Simulation summary

formula & system & method & remark & ionization energy [eV] \\
\hline
platinum selenide (PtSe₂) & ultrathin sheet, in-plane uniaxial ε = +4%, ⊥ shortest lattice translation & DFT (PBEsol) & - & 5.62 \\
hafnium sulfide (HfS₂) & ultrathin sheet & DFT (PBE) & - & 6.40 \\
ScSbSe₃ & ultrathin sheet & DFT (PBE) & doubtful & 6.27 \\
MnSb₂F₁₂ & ultrathin sheet, in-plane uniaxial ε = +0.75%, ⊥ shortest lattice translation & DFT (PBEsol) & - & 7.90 \\
Hg₆Si₂O₇ & ultrathin sheet & DFT-LDA & - & 4.98 \\
GeSb₂S₄ & ultrathin sheet & DFT (PBEsol) & doubtful & 5.91 \\
ordered WSe₁.₅S₀.₅ & ultrathin sheet & HSE06@PBE & doubtful & 5.25 \\
gallium telluride (GaTe) & ultrathin sheet & r2SCAN meta-GGA & - & 5.52 \\
GeSSe & ultrathin sheet & r2SCAN meta-GGA & doubtful & 5.97 \\
Sn₂CO₂ & ultrathin sheet, ε_biax = +3% in plane & WC & - & 7.07 \\
GeTe & ultrathin sheet & r2SCAN meta-GGA & - & 4.32 \\
WSeTe & ultrathin sheet, ε_biax = +2% in plane & DFT (PBE) & doubtful & 5.34 \\
Sb₂S₃ & ultrathin sheet & DFT (PBE) & - & 5.90 \\
tungsten molybdenum sulfide (W₂MoS₆) & ultrathin sheet, ε_biax = -0.5% in plane & DFT (PBEsol) & - & 5.80 \\
TiPtS₂Se₂ & ultrathin sheet & WC & doubtful & 5.34 \\
molybdenum sulfide (MoS₂) & ultrathin sheet, ε_biax = +1.2% in plane & DFT (PBE) & - & 5.84 \\
GeSb₂STe₃ & ultrathin sheet, in-plane uniaxial ε = +3%, ⊥ shortest lattice translation & r2SCAN meta-GGA & doubtful & 5.16 \\
SnSSe & ultrathin sheet & DFT (PBEsol) & doubtful & 6.29 \\
InGaTe2 & sheet & HSE06@PBE & - & 5.71 \\
zirconium tin sulfide (ZrSnS₄) & ultrathin sheet, at the lattice parameters of ZrSnSe₄ & DFT (PBE) & - & 6.70 \\
ordered SnS₀.₅Se₀.₅ & ultrathin sheet & DFT (PBE) & doubtful & 4.56 \\
ordered MoS₁.₅Se₀.₅ & ultrathin sheet, ε_biax = +1.2% in plane & DFT-LDA & doubtful & 6.10 \\
ruthenium nickel chloride (RuNiCl₆) & ultrathin sheet, ε_biax = +0.5% in plane & DFT (PBEsol) & - & 6.29 \\
tin magnesium oxide (Sn₃MgO₄) & ultrathin sheet & HSE06@PBE & doubtful & 6.02 \\
ordered GeS₁.₅Se₀.₅ & ultrathin sheet & DFT (PBEsol) & doubtful & 5.79 \\
SnSe & sheet, +1% biaxial strain in its plane & HSE06@PBE & - & 4.76 \\
WTe2 & sheet & SCAN & - & 4.83 \\
Sc₂Se₂Te & ultrathin sheet, ε_biax = +0.75% in plane & BLYP & doubtful & 5.34 \\
ordered PbS₀.₅Se₀.₅ & ultrathin sheet & rev-vdW-DF2 & doubtful: the k-points may have missed a band edge, or a crossing of bands & 4.64 \\
HfSSe & ultrathin sheet & HSE06 hybrid DFT & doubtful & 6.37 \\
GeBiSbTe₄ & ultrathin sheet & DFT (PBEsol) & doubtful & 5.13 \\
As & ultrathin sheet, in-plane uniaxial ε = +1%, ⊥ shortest lattice translation & HSE06 hybrid DFT & - & 4.35 \\